First-principles data

Fe(C3H4N2)(OH)(H2O)4⁺ (aq) (octahedral, quintet, ligand bound by 1 ring N, protonated at ring N; ligand, in any protonation state: pyrazole) was studied in ωB97M-V/SMD//B3LYP-D4 with 12 explicit outer waters, where its net IAO charge on the outer-sphere waters equals 0.19 e. Within ωB97M-V/SMD//B3LYP-D4 with 12 explicit outer waters, Hg(C5H7O2)(H2O)2⁺ (aq) (T-shaped, singlet, ligand bound by 1 C; ligand, in any protonation state: acetylacetonate) is found to have a net IAO charge on the outer-sphere waters of 0.10 e. the aqueous [CoF4(H2O)2]²⁻ ion (octahedral, quartet) was studied in ωB97M-V/SMD//B3LYP-D4 with 12 explicit outer waters, where its net IAO charge on the outer-sphere waters equals -0.51 e. Within ωB97M-V/SMD//B3LYP-D4 with 12 explicit outer waters, [Cd(C6H5O7)(H2O)5]- in aqueous media (capped trigonal prismatic, singlet, ligand bound by 1 alcohol OH and 1 carboxyl O, protonated at coordinated alcohol O; ligand, in any protonation state: citrate) is found to have a net IAO charge on the outer-sphere waters of -0.18 e. Within ωB97M-V/SMD//B3LYP-D4 with 12 explicit outer waters, the [Si(C6H6O7)(OH)2(H2O)] species in an aqueous medium (trigonal bipyramidal, singlet, ligand bound by 1 alcohol O and 1 carboxyl O, protonated at carboxyl O ×2; ligand, in any protonation state: citrate) is found to have a net IAO charge on the outer-sphere waters of 0.29 e. Within ωB97M-V/SMD//B3LYP-D4 with 12 explicit outer waters, Fe(C4H5O4)(OH)(H2O)4⁺ (aq) (octahedral, sextet, ligand bound by 1 carboxyl O, protonated at carboxyl O; ligand, in any protonation state: succinate) is found to have a net IAO charge on the outer-sphere waters of 0.40 e. [FeF2(OH)(H2O)3]- in aqueous media (octahedral, quintet) was studied in ωB97M-V/SMD//B3LYP-D4 with 12 explicit outer waters, where its net IAO charge on the outer-sphere waters equals -0.33 e. Sc(C2H6O7P2)(H2O)5⁺ (aq) (capped trigonal prismatic, singlet, ligand bound by 2 phosphoryl O, protonated at alcohol O and phosphoryl O ×2; ligand, in any protonation state: 1-hydroxyethane-1,1-diphosphonate) was studied in ωB97M-V/SMD//B3LYP-D4 with 12 explicit outer waters, where its net IAO charge on the outer-sphere waters equals 0.32 e. FeF(H2O)5⁺ (aq) (octahedral, quintet) was studied in ωB97M-V/SMD//B3LYP-D4 with 12 explicit outer waters, where its net IAO charge on the outer-sphere waters equals 0.22 e. Within ωB97M-V/SMD//B3LYP-D4 with 12 explicit outer waters, the aqueous [SiO(C2H2O3)(OH)2]²⁻ ion (tetrahedral, singlet, ligand bound by 1 alcohol O; ligand, in any protonation state: glycolate) is found to have a net IAO charge on the outer-sphere waters of -0.58 e. aqueous [Ru(CH2N5)(H2O)5]⁺ (octahedral, singlet, ligand bound by 1 ring N; ligand, in any protonation state: 5-aminotetrazolate) was studied in ωB97M-V/SMD//B3LYP-D4 with 12 explicit outer waters, where its net IAO charge on the outer-sphere waters equals 0.18 e. Ba(OH)(H2O)7⁺ (aq) (dodecahedral, singlet) was studied in ωB97M-V/SMD//B3LYP-D4 with 12 explicit outer waters, where its net IAO charge on the outer-sphere waters equals 0.19 e. aqueous [Cu(C3H5NO2S)(H2O)]⁻ (T-shaped, singlet, ligand bound by 1 amine N and 1 thiol S; ligand, in any protonation state: L-cysteinate) was studied in ωB97M-V/SMD//B3LYP-D4 with 12 explicit outer waters, where its net IAO charge on the outer-sphere waters equals -0.35 e. Within ωB97M-V/SMD//B3LYP-D4 with 12 explicit outer waters, Hg(C2H3O2)(H2O)3⁺ (aq) (tetrahedral, singlet, ligand bound by 1 carboxyl O; ligand, in any protonation state: acetate) (remark: a structure keeps a stray imaginary mode) is found to have a net IAO charge on the outer-sphere waters of 0.28 e. aqueous [MnF(OH)(H2O)4] (octahedral, sextet) was studied in ωB97M-V/SMD//B3LYP-D4 with 12 explicit outer waters, where its net IAO charge on the outer-sphere waters equals 0.03 e. the aqueous [AlF6]³⁻ ion (octahedral, singlet) was studied in ωB97M-V/SMD//B3LYP-D4 with 12 explicit outer waters, where its net IAO charge on the outer-sphere waters equals -0.70 e. [WO2F(OH)2(H2O)]- in aqueous media (octahedral, singlet) was studied in ωB97M-V/SMD//B3LYP-D4 with 12 explicit outer waters, where its net IAO charge on the outer-sphere waters equals -0.06 e. Within ωB97M-V/SMD//B3LYP-D4 with 12 explicit outer waters, the [NiF3(H2O)3] species in an aqueous medium (octahedral, doublet) is found to have a net IAO charge on the outer-sphere waters of 0.22 e. the [Ge(C2H4NO2)(OH)3] species in an aqueous medium (trigonal bipyramidal, singlet, ligand bound by 1 O on N and 1 carbonyl O, protonated at amide N; ligand, in any protonation state: acetohydroxamate) was studied in ωB97M-V/SMD//B3LYP-D4 with 12 explicit outer waters, where its net IAO charge on the outer-sphere waters equals 0.08 e. the aqueous [CrF2(OH)3(H2O)]²⁻ ion (octahedral, quartet) was studied in ωB97M-V/SMD//B3LYP-D4 with 12 explicit outer waters, where its net IAO charge on the outer-sphere waters equals -0.72 e. aqueous [Cd(HO2)2(H2O)5] (capped trigonal prismatic, singlet, ligand bound by 2 O, protonated at O ×2; ligand, in any protonation state: peroxide) was studied in ωB97M-V/SMD//B3LYP-D4 with 12 explicit outer waters, where its net IAO charge on the outer-sphere waters equals -0.05 e. aqueous [Fe(C6H4O2)2(H2O)2]⁻ (octahedral, sextet, ligand bound by 4 phenolic O; ligand, in any protonation state: catecholate) was studied in ωB97M-V/SMD//B3LYP-D4 with 12 explicit outer waters, where its net IAO charge on the outer-sphere waters equals -0.32 e. Within ωB97M-V/SMD//B3LYP-D4 with 12 explicit outer waters, [MoO3(C2H3O2)(C2H4O2)]- in aqueous media (octahedral, singlet, ligand bound by 3 carboxyl O, protonated at carboxyl O; ligand, in any protonation state: acetate) is found to have a net IAO charge on the outer-sphere waters of -0.36 e.